Formula & Space group & System & Method & Remark & Result & lab value \\
\hline
hexagonal La2O3 & P-3m1 & Ti substituting for La, 1 in 18 & HSE06 & - & calculated widest gap near the Fermi level 3.462 eV; net spin moment of the cell 1 μB; largest spin moment on one atom 0.826 μB & undoped La2O3 (P-3m1): band gap = 5.5 eV \\
Mg2TiIn3S8 & #166 & neutral V_Mg defect, supercell size: 28 atoms, reference: pure elements & HSE06 & doubtful: it includes the strain energy of another functional's geometry & formation energy 3.72 eV & - \\
ZrAuAl2 & #123 & Zn_Al defect, 1-in-16 replacement & r²SCAN & - & density of states within about 0.4 eV of the Fermi level 0.381 states/eV per atom & - \\
Sn2Ge5Si5 & P-4m2 & neutral Ge-on-Si antisite (next to 4 Sn), 48-atom cell, from the pure elements & r²SCAN & - & formation energy -0.15 eV & - \\
TiSn2PtSe8 & P3m1 & neutral Sn vacancy (site 2 of 2), 36-atom cell & r²SCAN+rVV10 & - & mean outward shift of the defect site's first shell of neighbours -0.086 Å; largest shift of a host atom 0.298 Å & - \\
Ga2AlP2Sb & #8 & - & r²SCAN & - & mean electron effective mass 0.26 m_e & - \\
(100)-oriented ZrNbNO3 surface & #4 & film 10.0 angstroms in thickness & LDA (VWN) & - & calculated band gap 2.57 eV & - \\
(110)-oriented Pd7In3 surface & #12 & film 7.8 angstroms in thickness & PBEsol & - & density of states within about 0.2 eV of the Fermi level 0.439 states/eV per atom & - \\